r2SCAN+rVV10 run on adsorbed palladium cluster of 5 atoms on clean TiN(100), lowest form found, unreacted with the surface (remark: this method missed its lab check; the program warned about an electronic state) finished: cluster binding energy per atom vs. separated adatoms on the surface (positive = bound) = 0.75 eV, single-atom removal energy, referenced to an isolated adatom on the surface = 1.17 eV